With DFT (PBE), we obtain for the point defect Sb_Si (next to 1 Si and 3 Sn) in ordered Sn0.125Ge0.625Si0.25 (R3m) (dopant: Sb, 12.5%) a mean density of states in a window of roughly ±0.4 eV centred on E_F of 0.116 states/eV per atom.

With DFT-LDA, we obtain for the point defect Bi_Se (site 3 of 3) in TiMo3Se3Te5 (P3m1) (1/9 substitution) (remark: doubtful: it includes the strain energy of another functional's geometry) an energy of substitution of 1.76 eV.